{"compound": "Σ55 (9-52)[11-2] symmetric tilt grain boundary in fcc Ir", "method": "DFT (r2SCAN)", "radius of the largest interstitial hole, to the nearest nucleus [Å]": 2.28}
{"compound": "Σ75 (7-51)[11-2] symmetric tilt grain boundary in fcc Al", "method": "DFT (r2SCAN)", "radius of the largest interstitial hole, to the nearest nucleus [Å]": 1.99}
{"compound": "asymmetric 48.6° grain boundary (2 -5 0)/(-14 -1 8) (Σ87) in bcc Mo", "method": "DFT (r2SCAN)", "radius of the largest interstitial hole, to the nearest nucleus [Å]": 2.31}